When the aqueous cleavage of the Si-N bond of Si(OSi(OH)3)(OH)2-NHSiH3 (a cluster model of nitride with silica on it) by F⁻ (3 further explicit waters, etchant at 1 mol/L, associative path) is calculated with r2SCAN-D4/SMD//B3LYP-D4 (remark: this method missed its lab check; ωB97M-V's Si-N barriers are far below those from measured etch rates), the largest free energy barrier at 25 °C measured from the reactants or any preceding minimum is 45.3 kJ mol⁻¹ and the base-10 logarithm of the per-bond Eyring rate in s⁻¹ at 25 °C and an etchant concentration of 1 mol L⁻¹ is 4.9.
We ran r2SCAN-D4/SMD//B3LYP-D4 on the aqueous cleavage of the Si-O bond of Si(OH)F2-OSiH3 (a cluster model of SiO2) by water (helped by H2PO4⁻) (3 further explicit waters, etchant at 1 mol/L, an alternative to the lowest path found, associative path) (remark: this method missed its lab check) and found that its largest free energy barrier at 25 °C measured from the reactants or any preceding minimum is 35.4 kJ mol⁻¹.
We ran DLPNO-CCSD(T)/CBS//B3LYP-D4 plus ωB97M-V/SMD solvation on the aqueous cleavage of the Si-N bond of Si(NH2)(OH)2-NHSiH3 (a cluster model of silicon nitride) by F⁻ (3 further explicit waters, etchant at 1 mol/L, an alternative to the lowest path found, associative path) (remark: this method missed its lab check; ωB97M-V's Si-N barriers are far below those from measured etch rates) and found that its largest free energy barrier at 25 °C measured from the reactants or any preceding minimum is 76.5 kJ mol⁻¹.
We ran PBE0-D3(BJ)/SMD//B3LYP-D4 on the aqueous cleavage of the Ge-O bond of GeH2(GeH3)-OH (a cluster model of germanium) by H2O2 (keeping its O-O bond) (3 further explicit waters, etchant at 1 mol/L, associative path) (remark: this method missed its lab check) and found that its largest free energy barrier at 25 °C measured from the reactants or any preceding minimum is 91.9 kJ mol⁻¹ and its base-10 logarithm of the per-bond Eyring rate in s⁻¹ at 25 °C and an etchant concentration of 1 mol L⁻¹ is -3.3.
We ran LC-ωPBE-D3(BJ)/SMD//B3LYP-D4 on the aqueous cleavage of the Si-Si bond of SiH2(OH)-SiH2CH3 (a cluster model of carbon-doped silicon) by HF2⁻ (3 further explicit waters, etchant at 1 mol/L, associative path) (remark: this method missed its lab check) and found that its largest free energy barrier at 25 °C measured from the reactants or any preceding minimum is 110.4 kJ mol⁻¹ and its base-10 logarithm of the per-bond Eyring rate in s⁻¹ at 25 °C and an etchant concentration of 1 mol L⁻¹ is -6.5.
When the aqueous oxidation of the Si-Si bond of SiH(OH)2-SiH3 (a cluster model of silicon) by HO2⁻ (3 further explicit waters, etchant at 1 mol/L, multistep oxidation) is calculated with DLPNO-CCSD(T)/CBS//B3LYP-D4 plus ωB97M-V/SMD solvation (remark: this method missed its lab check), the largest free energy barrier at 25 °C measured from the reactants or any preceding minimum is 31.1 kJ mol⁻¹ and the base-10 logarithm of the per-bond Eyring rate in s⁻¹ at 25 °C and an etchant concentration of 1 mol L⁻¹ is 7.3.
When the SiH2(OH)-Si(SiH3)2GeH3 + HF reaction in water (Si-Si cleavage, SiGe cluster model) (3 further explicit waters, etchant at 1 mol/L, associative path) is calculated with LC-ωPBE-D3(BJ)/SMD//B3LYP-D4 (remark: this method missed its lab check), the largest free energy barrier at 25 °C measured from the reactants or any preceding minimum is 78.6 kJ mol⁻¹ and the base-10 logarithm of the per-bond Eyring rate in s⁻¹ at 25 °C and an etchant concentration of 1 mol L⁻¹ is -1.0.
We ran ωB97M-V/SMD//B3LYP-D4 on the aqueous cleavage of the Hf-O bond of Hf(OH)3-OZr(OH)3 (a cluster model of doped or mixed HfO2) by H3PO4 (3 further explicit waters, etchant at 1 mol/L, a path on which the metal first binds the new group) (remark: this method missed its lab check; rough, as its top isn't a saddle; B3LYP-D4 and ωB97M-V disagree, so the saddle may be misplaced; the metal has fewer neighbors than in many solids, so may react far more easily than its film; the metal may hold too few waters; ωB97M-V's barriers on metals are below measured ones; forms with a further bridge, which can be much lower, were left out) and found that its free energy of activation ΔG_act (25 °C, max. rise from reactants or any prior minimum, even off-path) is 90.7 kJ mol⁻¹ and its base-10 logarithm of the per-bond Eyring rate in s⁻¹ at 25 °C and an etchant concentration of 1 mol L⁻¹ is -3.1.